At the DFT-PBEsol level, Se substituting for S (next to 1 Nb and 2 Ta) in a sheet of Ta3NbS8 (1 in 24) shows a work function of 5.97 eV.